Q: What does r2SCAN+rVV10 give for a neutral Al atom on Si's site in H-terminated Si(001)-(2×1) under +3.0% in-plane strain (cell cross-section 2.51 nm² parallel to the surface)?
A: The average distance from the aluminum atom in the uppermost atomic layer to the host atoms bonded to it is 2.53 Å, the bond length averaged over all bonds from a second-atomic-layer Al atom to the host lattice is 2.48 Å, the mean length of the Al atom's bonds to the host (in the third atomic layer (between the dimer rows)) is 2.48 Å, the mean length of the Al atom's bonds to the host (in the third atomic layer (under a dimer row)) is 2.45 Å, the mean length of the Al atom's bonds to the host (in the fourth atomic layer (between the dimer rows)) is 2.47 Å and the mean length of the Al atom's bonds to the host (in the fourth atomic layer (under a dimer row)) is 2.43 Å.